First-principles data

crystal & symmetry & functional & calculated Eg (direct) [eV] \\
\hline
La3Fe2H13 & R-3m & DFT (r2SCAN) & 2.05 \\